Computed values

We ran r2SCAN on SrCaCuGa (space group R3m) and found that its volume is 31 Å³/atom.